When Ge at the (10-11)[1-210] symmetric tilt grain boundary in hcp Ru (one solute atom per 0.66 nm²) is calculated with PBEsol (remark: the same calculation in r2SCAN missed its lab check), the lowest segregation energy, referenced to a substitutional site in bulk Ru (negative values favour segregation) is -0.71 eV.